{"formula": "AgAlSTe", "sg": "I2₁2₁2₁", "case": "Br_Te, 1/8 substitution", "xc": "SCAN", "computed max. energy gap near EF [eV]": 0.970, "computed HOMO-LUMO gap [eV]": 0.000}
{"formula": "YbVO₃", "sg": "Pnma", "case": "(0 0 1) surface, 5.2 Å slab", "xc": "DFT-PBEsol", "average nearest-neighbor distance [angstrom]": 1.925, "slab thickness between the outermost nuclei [angstrom]": 4.388, "shortest nearest-neighbor distance [angstrom]": 1.766}
{"formula": "Sc₂As", "sg": "P4/nmm", "case": "(0 0 1) surface, 22.3 Å slab", "xc": "DFT-PBEsol", "surface energy γ [J m⁻²]": 1.18}
{"formula": "Mg₂Sc₂Cu", "sg": "I4/mmm", "case": "Mgᵢ×, calculated in a cell of 25 atoms", "xc": "hybrid DFT (HSE06)", "remark": "doubtful: the average over energy may be far from the value at the Fermi level itself, and can even change the other way", "mean density of states in a window of roughly ±0.4 eV centred on EF [states/eV per atom]": 0.534}
{"formula": "EuPd₃", "case": "(111) surface slab, approximately 7 Å thick", "xc": "HSE03", "E_vac − EF [eV]": 3.60}
{"formula": "Sr3V2O8", "sg": "R-3m", "case": "Ti substituting for Sr (10-fold site), 1 in 6", "xc": "DD-r²SCANH", "computed HOMO-LUMO gap [eV]": 3.559, "M_tot per cell [μB]": 2, "largest on-site spin moment [μB]": 1.698}
{"formula": "Pt₃NiSe₈", "sg": "R-3m", "xc": "DFT (LDA)", "mean density of states in a window of roughly ±0.4 eV centred on EF [states/eV per atom]": 0.247}
{"formula": "ScBiO₃", "sg": "P2₁/c", "case": "(0 0 1) surface, 7.5 Å slab", "xc": "r²SCAN+rVV10", "electron affinity χ [eV]": 2.39}
{"formula": "In₅As₄Sb", "sg": "Imm2", "case": "(1 0 0) surface, 6.6 Å slab", "xc": "r²SCAN+SOC", "remark": "doubtful: it includes the strain energy of another functional's geometry", "surface energy γ [J m⁻²]": 0.57}
{"formula": "Ir2RhCo3", "sg": "P3m1", "case": "(11-20) surface, 7.9 Å film", "xc": "DFT-PBEsol", "computed E_gap [eV]": 0.00}
{"formula": "L12 Pt3In", "sg": "Pm-3m", "case": "Ag substituting for Pt, 1 in 24", "xc": "DFT (r2SCAN)", "lattice constant a [angstrom]": 4.020, "average distance from the dopant site to its 12 nearest neighbors [angstrom]": 2.853, "relative change in mean atomic volume [%]": 0.395}
{"formula": "ScAg₈Zn₂", "sg": "C2/m", "case": "(1 1 0) surface, 7.9 Å slab", "xc": "DFT (LDA)", "remark": "doubtful: it includes the strain energy of another functional's geometry", "surface energy γ [J m⁻²]": 1.72}